First-principles data

Crystal; Space group; Functional; Result
CuYSi; P63/mmc; GGA-PBEsol; "ρel-ph (T = 300 K, lowest-resistivity direction) 30.51 micro-ohm cm; resistivity anisotropy ρ_max/ρ_min 2.56"
Ti2MoTc; Fm-3m; GGA-PBEsol; "ρel-ph (T = 300 K, lowest-resistivity direction) 15.10 micro-ohm cm; resistivity anisotropy ρ_max/ρ_min 1.00; Ziman resistivity ρe-ph at T = 77 K 2.08 micro-ohm cm; temperature coefficient of the phonon-limited resistivity at 300 K 0.37 % per K; Drude transport lifetime τtr at T = 300 K 5.2 fs; plasma frequency (PBEsol) 7.92 eV"